| crystal | space group | system | theory | work function [eV] |
|---|---|---|---|---|
| LiMg2Ag2 | Cmcm | (150) facet | r2SCAN meta-GGA | 3.70 |
| Ba3ScTe5 | P6_3/mcm | (10-10) facet | r2SCAN+rVV10 | 2.47 |
| NiRhB | C2/m | (20-1) facet, no spin | r2SCAN meta-GGA | 4.74 |
| Fe5Ge2B | I4/mcm | (211) facet | r2SCAN meta-GGA | 4.32 |
| Sr2LuPt7P3 | I-4m2 | (114) facet | r2SCAN meta-GGA | 4.07 |
| Ta4SiB | P4/mcc | (100) facet | r2SCAN meta-GGA | 4.47 |
| Li3Ni4Ge2 | P-3m1 | (0001) facet | r2SCAN meta-GGA | 2.58 |
| DyRuB2 | Pnma | (210) facet | r2SCAN meta-GGA | 3.93 |
| SrCu2Si2 | I4/mmm | (112) facet | DFT (PBEsol) | 3.93 |
| LuMg2Ir | Cmcm | (041) facet | r2SCAN meta-GGA | 2.99 |
| TbFeB | P4/nmm | (001) facet | r2SCAN meta-GGA | 3.30 |
| B20 ReSi | - | (210) facet | r2SCAN meta-GGA | 4.88 |
| Y5Au2 | C2/c | (30-1) facet | r2SCAN meta-GGA | 3.10 |
| La4Cu | I4/m | (121) facet | DFT (PBEsol) | 3.00 |
| InTe-II | - | (311) facet | r2SCAN+rVV10 | 4.48 |
| SrNiIn4 | Cmcm | (150) facet, no spin | r2SCAN meta-GGA | 3.65 |
| Gd3Ni7B2 | P6_3/mmc | (10-10) facet | r2SCAN meta-GGA | 3.31 |
| Sc3CuGe3 | C2/m | (001) surface | r2SCAN meta-GGA | 4.49 |
| SrPtAs | P6_3/mmc | (11-24) facet | r2SCAN+rVV10 | 3.64 |
| Ta5Ge3 | I4/mcm | (001) facet | r2SCAN meta-GGA | 3.91 |
| Ti3Co5 | Cmmm | (221) facet | r2SCAN meta-GGA | 4.38 |
| NbSe3 | P2_1/m | (10-1) facet | r2SCAN+rVV10 | 4.75 |
| La2Al7 | P-3m1 | (20-21) facet | r2SCAN meta-GGA | 3.66 |
| AuSb | Fm-3m | (210) surface | r2SCAN+rVV10 | 4.69 |